First-principles data

crystal & symmetry & system & method & remark & result \\
\hline
CrSe$_2$ & - & 2D sheet & DFT-PBEsol & not the ground state & lowest optical phonon frequency at Γ (imaginary shown as negative) 142.7 1/cm \\
Hg$_7$Al & Fm$\bar{3}$m, #225 & - & hybrid DFT (HSE06) & - & V/N 24.1 Å³ per atom \\
NiCN2 & P63/mmc & on the lattice of PbCN2 & DFT-PBEsol & doubtful & density of states within about 0.2 eV of the Fermi energy 0.401 states/eV per atom \\
Cd$_5$ZnS$_2$Te$_4$ & P3m1, #156 & - & DFT-PBEsol & - & lowest optical phonon frequency at Γ (imaginary shown as negative) 18.53 1/cm \\
BiSO & I4/mmm & - & DFT-PBEsol & - & calculated minimum direct energy gap 0.835 eV \\
Pb$_4$GeS$_2$Se$_3$ & R3m, #160 & at the lattice parameters of Pb$_4$SnS$_2$Se$_3$ & DFT-PBEsol & - & calculated band gap 0.26 eV \\
Ba2IrPtIn4 & Amm2 & +2% uniaxial strain along [010] & optPBE-vdW & - & density of states within about 0.2 eV of the Fermi energy 0.418 states/eV per atom \\
Rb5AuO2Se & P4/mmm & - & DD-PBE0 & - & calculated minimum direct energy gap 3.611 eV \\